Computed values

Calculations on a surface Ge atom (bonded to Si and Ge, and to F and N of the adsorbate; 0.4 Å below the adsorbate-free surface's top heavy atom) beside reacted NF3 (split into FN (on Ge and Si), F (on Si) and F (on Ge)) on pristine Si0.5Ge0.5(100) with buckled dimers in a p(2×2) arrangement (coverage 0.82 per nm²) with PBEsol ΔSCF on r2SCAN+rVV10 geometries (remark: one random arrangement of the alloy; a 3p hole stands in for the 3d one; other products may be lower) yield a core-level Ge 3d5/2 binding energy (from the vacuum level of the adsorbate-free surface, calibrated to one measured line) of 35.09 eV and a core-level Ge 3d5/2 binding-energy shift (relative to the substrate's own line) of 1.16 eV.